| crystal | symmetry | theory | V/N [Å³ per atom] |
|---|---|---|---|
| CdZn5SSe5 | #156 | PET-MAD-S 1.6 (machine-learned potential) | 23.2 |
| In3N2Sb | #157 | r2SCAN | 21.0 |